Q: What does r2SCAN+rVV10 give for Nb2 O7 Sr2 (P41212)?
A: The ΔEf is -3.18 eV per atom.